DFT results

formula & system & functional & remark & ²⁷Al C$_{Q}$ [MHz] & spin density integrated over the atom's Voronoi cell [electrons] \\
\hline
w-aluminum nitride & silicon at the aluminum position complexed with a native nitrogen interstitial (Si$_{Al}$–N$_{i}$), charge -1, spin 1/2, about C1 symmetry, nucleus: Al with 4 N at 1.89 to 1.93 Å, 2.7 Å from the atom with the most spin & DD-PBE0 on HSE06 geometries & this charge is never the stable one & -1.91 & 0.088 \\